Simulation summary

hybrid DFT (HSE06) gives a (10-10) slab of In-Sn compound In2Sn7 (space group P-31m, No. 162) (19.7 Å thick) (remark: doubtful: it includes the strain energy of another functional's geometry) a γ_surf of 0.40 J/m^2.

DFT (r2SCAN) predicts that the point defect In_Pd[0] (site 1 of 2) in Pd-Au-In compound Pd3Au12In (space group P4/mmm, No. 123) (periodic cell with 32 atoms) has an average displacement of first-nearest-neighbor atoms away from the defect site of 0.025 angstrom and a maximum atomic displacement in the host lattice of 0.042 angstrom.

DFT (PBEsol) predicts that the (10-10) surface of AuCu5 (space group P-62m) (11.7 Å film) has a work function φ of 4.50 eV.

rev-vdW-DF2 predicts that the tantalum niobium germanide TaNb4Ge3 (space group I4/mcm, No. 140) (remark: doubtful: it includes the strain energy of another functional's geometry) has an enthalpy of formation of -0.42 eV atom⁻¹.

DFT (r2SCAN) gives the point defect Ga_Al in Sr-Zn-Al compound Sr6Zn5Al (space group P2/m, No. 10) (on 1 of 4 sublattice sites) a unit cell dimension a of 5.483 angstrom, a b of 7.856 angstrom, a c lattice constant of 8.668 angstrom, an average distance from the impurity site to the 14 nearest atoms of 3.586 angstrom and a volumetric strain based on volume per atom of -0.297 %.

AM05 gives a (001) thin film of Fe-Al compound Fe4Al3 (~10 Å thick ({100} of the parent cubic lattice)) a net magnetic moment μ of 1.11 μB per atom.

hybrid DFT (HSE06) predicts that a (110) slab of B4 C1 O4 (space group I-4, No. 82) (8.1 Å thick) has an ionization potential (IP) of 7.94 eV.

DFT (LDA) gives the point defect Ag_Hg (site 3 of 5) in mercury zinc telluride Hg5ZnTe6 (space group P3m1, No. 156) (on 1 of 15 sublattice sites) (remark: doubtful: it includes the strain energy of another functional's geometry) an energy of substitution of 0.43 eV.